Simulation summary

[r²SCAN] rhombohedral K4OsO6 [No. 167]: calculated band-gap energy = 1.9 eV
[r2SCAN+U] orthorhombic LiMn(HPO4)2 [No. 18]: calculated band-gap energy = 1.4 eV
[HSE] Cu2CdSnTe2S2 [Fmm2]: calculated band-gap energy = 0.6 eV
[HSE] monoclinic Ba3PtAs [No. 14]: calculated band-gap energy = 0.0 eV
[HSE] tetragonal LaAu6Al [No. 123]: calculated band-gap energy = 0.0 eV
[r²SCAN] orthorhombic Ag2Au3In [No. 59]: calculated band-gap energy = 0.0 eV
[HSE] AgMnBr3 [C2/m]: calculated band-gap energy = 3.5 eV
[HSE] monoclinic HfSnS4 [No. 12]: calculated band-gap energy = 0.9 eV
[HSE] AgAuGa2Te4 [I-4]: calculated band-gap energy = 0.8 eV
[HSE] C18H30Cl2O2P2PtS2 [P-1]: calculated band-gap energy = 3.8 eV
[r²SCAN] monoclinic HfPdAu6 [No. 12]: calculated band-gap energy = 0.0 eV
[HSE] monoclinic CuGeS3 [No. 11]: calculated band-gap energy = 0.0 eV
[HSE] monoclinic Li4CoSiO6 [No. 5]: calculated band-gap energy = 2.8 eV
[r²SCAN] SrCuCrS3 [Cmcm]: calculated band-gap energy = 0.3 eV
[HSE] monoclinic Mg2ScNb3N6 [No. 12]: calculated band-gap energy = 0.0 eV
[r²SCAN] rhombohedral Nb4Re [No. 166]: calculated band-gap energy = 0.0 eV
[r²SCAN] rhombohedral LaRhF6 [No. 148]: calculated band-gap energy = 2.6 eV
[r²SCAN] tetragonal Ba2Au3InAl4 [No. 115]: calculated band-gap energy = 0.0 eV
[r²SCAN] monoclinic Ca4PtAg3 [No. 6]: calculated band-gap energy = 0.0 eV
[HSE] cubic ScRuIrSi [No. 216]: calculated band-gap energy = 0.3 eV
[HSE] tetragonal Mg2ZnWN4 [No. 121]: calculated band-gap energy = 3.2 eV
[r2SCAN+rVV10] monoclinic BaIn2ZrCl8 [No. 10]: calculated band-gap energy = 2.0 eV
[HSE] TlUCl6 [C2/m]: calculated band-gap energy = 3.4 eV
[HSE] cubic K2NaCrCl6 [No. 225]: calculated band-gap energy = 3.9 eV
[HSE] monoclinic C6H16N6O10Zn [No. 15]: calculated band-gap energy = 5.2 eV
[r²SCAN] orthorhombic NiRh2S4 [No. 74]: calculated band-gap energy = 0.0 eV
[HSE] orthorhombic K3TaSe2S2 [No. 42]: calculated band-gap energy = 3.1 eV
[HSE] orthorhombic Ca3ZnAl4O10 [No. 29]: calculated band-gap energy = 5.4 eV
[HSE] NiCrSbO6 [P42nm]: calculated band-gap energy = 1.0 eV
[HSE] tetragonal HgSnBi2 [No. 122]: calculated band-gap energy = 0.0 eV
[r2SCAN+U] monoclinic CaMnB2O5 [No. 14]: calculated band-gap energy = 4.0 eV
[HSE] VBO3 [P21/m]: calculated band-gap energy = 3.0 eV